According to rev-vdW-DF2, BrClGe (space group C2/m) (at 6 GPa) has a calculated direct gap E_g,dir of 1.947 eV.
At the B3PW91 level, F4H2K3Lu (space group C2/m) shows a calculated direct gap E_g,dir of 6.095 eV.
At the HSE06 hybrid DFT level, CdGaPSe (space group R3m) shows a calculated direct gap E_g,dir of 1.527 eV.
At the r2SCAN+D3(BJ) level, BrI5Ti2 (space group Amm2) ((001) plane strained biaxially by +2%) shows a calculated direct gap E_g,dir of 0.429 eV.